Calculated properties

indium gallium oxide (amorphous, 2 In per 1 Ga), O atom (bonded to 1 In and 2 Ga; 3.44 Å from the defect) at an O vacancy holding one H (charge -1; as H on metal; the missing O was bonded to 2 In and 1 Ga; nearest metals Ga at 1.6 Å, In at 1.9 Å, In at 2.4 Å, In at 3.1 Å and Ga at 3.1 Å) | HSE06 on r2SCAN geometries (remark: such values missed their lab check; a learned potential made the glass; metals trap two of the electrons, and in HSE06 such forms are almost never as stable as charge +1) | ¹⁷O quadrupole coupling C_Q (eQV_zz/h): 4.88 MHz
reaction Al(CH3CH(CH2)CH3)2(iPr-amd)* → Al(CH3CH(CH2)CH3)2* + iPr-amd* on Al/Cu-terminated θ-CuAl2(101), iPr-amd: N,N'-diisopropylacetamidinate | rev-vdW-DF2 (remark: the surface itself rearranges) | r(Al···N) of the scissile bond in the transition structure: 2.80 Å | transition-state imaginary-mode wavenumber with immobile slab atoms, sign dropped: 75 cm⁻¹ | total net Bader charge of the adsorbed species in the TS geometry: -0.59 e | ZPVE correction to the forward barrier height: -0.03 eV